Computed values

Q: What does PET-OMAD-S (machine-learned potential) give for an I_S center in V2CS (#166) (1 out of 7)?
A: The substitution energy E_sub is 3.09 eV.